Simulation summary

[TASK] interstitial H near the interface of amorphous Al2O3 on β-Ga2O3(-201), 1.1 Å into the amorphous Al2O3 from interface 2, bonded to 1 O at charge +1, bonded to 1 Ga at charge -1 (remark: one site in one model; one charge is only metastable; the H stays a proton, with its electrons on the stack's own atoms; the same calculation in HSE06 missed its lab check): defect transition energy (+1/0) measured upward from the top of the β-Ga2O3 valence band = 4.99 eV